hcp Rh [P63/mmc], (10-11) surface, 10.3 Å film | GGA-PBEsol | surface energy σ: 2.5 J/m²
ordered SrZr0.5Ti0.5O3 [I4/m, no. 87], (100) surface plane, 5.6 Å film | MACE-MPA-0 (machine-learned potential) | surface energy σ: 0.8 J/m²
monoclinic Ga2O3, (001) surface plane, 11.3 Å film | SevenNet-0 (machine-learned potential) | surface energy σ: 1.0 J/m²
InAlSb2 [R3m], (11-20) surface, 6.8 Å film | PET-OMAD-S (machine-learned potential) | surface energy σ: 0.5 J/m²